Simulation summary

With r²SCAN, we obtain for BaCuZn4 in C2/m a wavelength at the reflectance minimum of 670 nm and a R at the reflectance dip of 62 %.
Calculations on Li$_{4}$SnTl$_{3}$ in I4/mmm, No. 139 with r²SCAN yield a n(Tl 6s) per atom summed over filled states of 1.5, an E$_{F}$-referenced center of mass of the occupied Tl 6s partial DOS of -6.41 eV, a n(Tl 6p) per atom summed over filled states of 2.2, an E$_{F}$-referenced center of mass of the occupied Tl 6p partial DOS of -2.36 eV, a n(Sn 5s) per atom summed over filled states of 1.5 and an E$_{F}$-referenced center of mass of the occupied Sn 5s partial DOS of -6.97 eV.
Calculations on In$_{3}$MnO$_{6}$ in R$\bar{3}$, No. 148 with HSE yield a calculated direct band gap of 1.49 eV.
With r2SCAN+rVV10, we obtain for C13H12Br2N4OZn in P-1 an O NQCC (absolute value) of 6.92 MHz and a highest O NQR frequency of 1.90 MHz.